DFT results

At the DFT-r2SCAN level, GdPaPt2 (space group P21/m) shows a D_calc of 14.38 g/cm^3, an energy above the convex hull of competing phases of 16 meV per atom, a cohesive energy Ec of 6.57 eV/atom and an electronic DOS g(EF) of 1.07 per eV per atom.